r2SCAN gives an In atom (bonded to 6 O; 2.50 Å from the defect) at interstitial H (charge +1; as a hydroxyl; nearest metals Ga at 2.4 Å, In at 2.5 Å, Ga at 2.6 Å, In at 2.7 Å and Ga at 2.8 Å) in In-Ga-O in the amorphous phase (In:Ga at. ratio 1:2) (remark: such values missed their lab check, which had only other elements; a learned potential made the glass) an indium-115 quadrupolar coupling C_Q of 128 MHz and a quadrupolar asymmetry of 0.49.
HISS predicts that O interstitial in 4:1:1 (In:Ga:Zn) amorphous In-Ga-Zn oxide (site with a peroxo group for q = 0, binding Zn (2.01 Å) and two In (2.21, 2.65 Å) through one O, and two In (2.20, 2.26 Å) through the other) (remark: a learned potential made the glass; not checked against measurements, and a related check on crystals missed; a single hole may be bound too weakly; one site in one model; includes a lasting rearrangement of the glass) has an effective correlation energy U of -1.02 eV.
ωB97M-V//ωB97X-D3(BJ) gives the dissociation of an isolated MoCl$_{2}$Br molecule into MoClBr and Cl⁻ upon capture of a free electron (remark: not checked against measurements) a reaction threshold energy from thermochemistry at 0 K of 0.32 eV.
PBEsol on rescaled r2SCAN geometries gives a free-standing 1.05 nm thick (110) film of RhAl (space group Pm-3m) (5 atomic layers) (remark: this method missed its lab check on elements' work functions) a work function Φ of 4.96 eV.